Computed values

| Crystal | Symmetry | System | Method | Remark | Result |
|---|---|---|---|---|---|
| the gas-phase dissociative electron attachment e⁻ + Et2S → CH3CH2SCH2CH2 + H⁻ | - | parent molecule: diethyl sulfide | r2SCAN-D4//ωB97X-D3(BJ) | not checked against measurements | thermochemical threshold energy at 0 K 3.34 eV |
| initially bare amorphous InGaZnO4, after adsorbing 0.9 HCl per nm² | - | 1.16 nm² cell | rev-vdW-DF2//r2SCAN+rVV10 | one patch of a glass that a learned potential made | shift of the vacuum level from the unmodified surface (against the potential deep in the slab) -0.09 eV |
| C | Fd-3m | interstitial B, charge -1, no free-carrier scattering, 1e20 defects/cm³ | PBEsol (partly with r2SCAN force constants) + T-matrix and Boltzmann transport | the same calculation in r2SCAN missed its lab check on dopants that give free carriers; from a small supercell, whose images affect the defect strongly | mean phonon-defect scattering rate from the force-constant change alone (4 THz) 0.34 ns⁻¹; mean phonon-defect scattering rate from the force-constant change alone (6 THz) 2.1 ns⁻¹; mean phonon-defect scattering rate from the force-constant change alone (8 THz) 10 ns⁻¹; mean phonon-defect scattering rate from the force-constant change alone (12 THz) 180 ns⁻¹; mean phonon-defect scattering rate from the force-constant change alone (16 THz) 130 ns⁻¹; mean phonon-defect scattering rate from the force-constant change alone (24 THz) 120 ns⁻¹ |
| clean Rh(111) | - | C atom (in C4H13NSi2; bonded to 3 H and Si; one of 4 alike) of reacted SiMe3(NHSiMe3) (split into C4H13NSi2 (on Rh) and 2 × CH3 (on Rh)), adsorbed at an areal density of 1.01/nm² | r2SCAN+rVV10 | other products may be lower | shortest bond length C-H 1.09 Å; longest bond length C-H 1.10 Å; bond length C-Si 1.86 Å; height above the adsorbate-free surface's top heavy atom 3.6 Å |